Computed values

FePd3 in P63/mmc, no. 194 was studied in DFT-HSE06, where its electronic density of states near the Fermi level (within about 0.4 eV) equals 0.374 states/eV per atom, its degree of spin polarisation around EF equals -37.58 % and its largest local spin magnetic moment μ_spin equals 3.818 μ_B. In the lab, FePd3 (Pm-3m) shows an ordered moment of 2.86 μB (for Fe, ordered alloy, neutron diffraction).

A neutral Pt-on-Au antisite in Pt2Au2Cu3 in P-1 (28-atom cell) was studied in DFT-r2SCAN, where its average outward movement of the atoms coordinating the defect site equals -0.020 Å and its maximum host-atom displacement equals 0.046 Å.

Within DFT-HSE06, the Ti3Pd3Ge2Si (10-10) surface in P-62m, no. 189 (11.3 Å thick) is found to have a work function Φ of 3.63 eV.

V3Ir2 in Fmmm, no. 69 was studied in MS-PBEl, where its electronic density of states near the Fermi level (within about 0.4 eV) equals 0.880 states/eV per atom.

the SrCa2Te3 (010) surface in Immm, no. 71 (9.6 Å thick) was studied in DFT-r2SCAN, where its electron affinity χ equals 2.55 eV.

Ti6Co2NiPd3 in Cmmm, no. 65 was studied in r2SCAN+rVV10, where its volume per atom equals 14.0 A^3/atom.

Within rVV10, a neutral Te vacancy (site 2 of 7) in Ge2Sb4STe7 in Cm (42-atom cell, from the pure elements) is found to have an energy of formation of 1.40 eV.

Within MACE-MPA-0 (machine-learned potential), ordered Sn0.25Si0.75O2 in P3m1, no. 156 is found to have a volume per atom of 19.8 A^3/atom.